Simulation summary

r²SCAN gives the Mn-N pair (Mn on Cu's site and interstitial N) in Cu [Fm-3m, No. 225] (108-site supercell, pair separation 1.85 Å, 4 common host neighbors, N coordinated by 5 Cu) (remark: not checked against measurements) a pair binding energy (positive when binding is favorable) of 0.574 eV.
RPBE on r²SCAN+rVV10 geometries gives one Hf atom on suspended single-layer 1H-WS<sub>2</sub> with a vacancy cluster of one W plus three nearest-neighbour S atoms, cut from the top face (remark: the same calculation in r2SCAN+rVV10 missed its lab check) a depth of the deepest binding site below the free-atom energy (positive if bound) of 7.79 eV and a lowest-energy-site energy with respect to an adatom on the pristine monolayer of -6.46 eV.
HSE06+rVV10 on r²SCAN+rVV10 geometries gives one iridium atom on free-standing monolayer 1H-MoS<sub>2</sub> with oxygen in place of one sulfur of the upper face (remark: the same calculation in r2SCAN+rVV10 missed its lab check; a lower state that displaces an atom of the sheet isn't counted) a depth of the deepest binding site below the free-atom energy (positive if bound) of 3.02 eV and a lowest-energy-site energy with respect to an adatom on the pristine monolayer of 0.01 eV.
r²SCAN predicts that the Mn-O pair (Mn on Al's site and interstitial O) in Al [Fm-3m, No. 225] (108-site supercell, pair separation 3.41 Å, 2 common host neighbors, O coordinated by 4 Al) (remark: not checked against measurements; may not be converged with the k-mesh) has a pair binding energy (positive when binding is favorable) of -0.016 eV.
HSE06+rVV10 on r²SCAN+rVV10 geometries gives Cu single atom on defective free-standing graphene with one C vacancy (remark: the same calculation in r2SCAN+rVV10 missed its lab check) a depth of the deepest binding site below the free-atom energy (positive if bound) of 3.40 eV, an energy at the penetration transition state, referenced to the free atom of -2.33 eV, a lowest-energy-site energy with respect to an adatom on the pristine monolayer of -3.14 eV and a transition-state energy for passing through the sheet, relative to an adatom on the pristine sheet of -2.07 eV.
HSE06+rVV10 on r²SCAN+rVV10 geometries gives one Pb atom on suspended single-layer 1H-MoS<sub>2</sub> with a vacancy cluster of one Mo plus three nearest-neighbour S atoms, cut from the top face (remark: the same calculation in r2SCAN+rVV10 missed its lab check) a depth of the deepest binding site below the free-atom energy (positive if bound) of 3.41 eV, an energy at the penetration transition state, referenced to the free atom of -1.86 eV, a lowest-energy-site energy with respect to an adatom on the pristine monolayer of -2.31 eV and a transition-state energy for passing through the sheet, relative to an adatom on the pristine sheet of -0.75 eV.
r²SCAN+rVV10 predicts that single Ni atom on Se-deficient freestanding monolayer 1T-HfSe<sub>2</sub>, one Se atom removed from the top surface (remark: this method missed its lab check) has a depth of the deepest binding site below the free-atom energy (positive if bound) of 4.63 eV, an energy at the penetration transition state, referenced to the free atom of -3.34 eV, a most favourable site energy per Ni atom relative to bulk Ni of 0.22 eV, a saddle-point energy for Ni permeation through the sheet, relative to bulk Ni of 1.51 eV, a lowest-energy-site energy with respect to an adatom on the pristine monolayer of -0.62 eV and a transition-state energy for passing through the sheet, relative to an adatom on the pristine sheet of 0.66 eV.
rev-vdW-DF2 on r²SCAN+rVV10 geometries gives isolated Sc atom on suspended pristine bilayer SiO<sub>2</sub> (hexagonal) (remark: the same calculation in r2SCAN+rVV10 missed its lab check) a depth of the deepest binding site below the free-atom energy (positive if bound) of 0.56 eV and an energy at the penetration transition state, referenced to the free atom of 0.78 eV.
RPBE on r²SCAN+rVV10 geometries predicts that lone Cd atom on a substrate-free pristine 1H-MoSe<sub>2</sub> single layer (remark: the same calculation in r2SCAN+rVV10 missed its lab check) has a depth of the deepest binding site below the free-atom energy (positive if bound) of -0.16 eV and an energy at the penetration transition state, referenced to the free atom of 6.20 eV.
rev-vdW-DF2 on r²SCAN+rVV10 geometries gives isolated aluminum atom on a free-standing hexagonal BN monolayer with a divacancy (remark: the same calculation in r2SCAN+rVV10 missed its lab check) a depth of the deepest binding site below the free-atom energy (positive if bound) of 7.65 eV and a lowest-energy-site energy with respect to an adatom on the pristine monolayer of -7.33 eV.
RPBE on rev-vdW-DF2 geometries predicts that lone Sn atom on a substrate-free pristine 1H-NbS<sub>2</sub> single layer (remark: the same calculation in r2SCAN+rVV10 missed its lab check) has a depth of the deepest binding site below the free-atom energy (positive if bound) of 3.46 eV and an energy at the penetration transition state, referenced to the free atom of 1.93 eV.
RPBE on r²SCAN+rVV10 geometries predicts that one Hf atom on free-standing monolayer 1H-WSe2 with two Se vacancies, one in each face and as close as they can be (remark: the same calculation in r2SCAN+rVV10 missed its lab check) has a depth of the deepest binding site below the free-atom energy (positive if bound) of 4.68 eV, an energy at the penetration transition state, referenced to the free atom of -1.40 eV, a lowest-energy-site energy with respect to an adatom on the pristine monolayer of -3.69 eV and a transition-state energy for passing through the sheet, relative to an adatom on the pristine sheet of -0.41 eV.
RPBE on r²SCAN+rVV10 geometries gives Mo adatom on free-standing graphene with a hexavacancy (one six-membered ring missing) whose 6 rim atoms are replaced by O (remark: the same calculation in r2SCAN+rVV10 missed its lab check) a depth of the deepest binding site below the free-atom energy (positive if bound) of 1.52 eV, an energy at the penetration transition state, referenced to the free atom of 0.44 eV, a lowest-energy-site energy with respect to an adatom on the pristine monolayer of -1.70 eV and a transition-state energy for passing through the sheet, relative to an adatom on the pristine sheet of 0.26 eV.
RPBE on r²SCAN+rVV10 geometries gives one Pd adatom on 6% biaxially tensile-strained free-standing monolayer 1H-MoS<sub>2</sub> with two S vacancies, one on each face, as near as they can be (remark: the same calculation in r2SCAN+rVV10 missed its lab check) a depth of the deepest binding site below the free-atom energy (positive if bound) of 3.45 eV, an energy at the penetration transition state, referenced to the free atom of -2.75 eV, a lowest-energy-site energy with respect to an adatom on the pristine monolayer of -1.58 eV and a transition-state energy for passing through the sheet, relative to an adatom on the pristine sheet of -0.88 eV.
rev-vdW-DF2 on r²SCAN+rVV10 geometries gives isolated In atom on suspended pristine bilayer SiO<sub>2</sub> (hexagonal) (remark: the same calculation in r2SCAN+rVV10 missed its lab check) a depth of the deepest binding site below the free-atom energy (positive if bound) of 0.21 eV and an energy at the penetration transition state, referenced to the free atom of 1.30 eV.
HSE06+rVV10 on r²SCAN+rVV10 geometries gives a single Ni adatom on free-standing pristine monolayer h-BN under 6% biaxial tensile strain (remark: the same calculation in r2SCAN+rVV10 missed its lab check) a depth of the deepest binding site below the free-atom energy (positive if bound) of 0.58 eV and an energy at the penetration transition state, referenced to the free atom of 1.52 eV.